Formula & Space group & Functional & Remark & Energy of mixing from In2GaAs3 and In2AlAs3 in the Imm2 structure [meV/atom] \\
\hline
In$_{4}$AlGaAs$_{6}$ & Cm, monoclinic & RPBE & doubtful: it includes the strain energy of another functional's geometry & 0.958 \\